VSn$_3$S$_3$Se$_5$ (#6)
functional: PET-OMat-S (machine-learned potential)
remark: doubtful: it includes the strain energy of another functional's geometry
formation energy: -0.40 eV/atom